Simulation summary

[RPBE + transition-state theory with a kT/h prefactor] a Si dangling bond (backed by three O) near the interface of SiO2 on the polar faces of 4H-SiC, 4.6 Å into the amorphous SiO2 from interface 1, the Si face, (0001), of 4H-SiC against SiO2, total charge 0, reaction: Si-H + HF → Si-F + H2 (remark: one path at one site in one model; not checked against measurements): log10(k_forward [s⁻¹]), ZPE included, at 125 °C = -5.3, log10(k_forward [s⁻¹]), ZPE included, at 400 °C = 2.4, common logarithm of the zero-point-corrected back-reaction rate in s⁻¹ at 125 °C = -19.1, common logarithm of the zero-point-corrected back-reaction rate in s⁻¹ at 400 °C = -5.8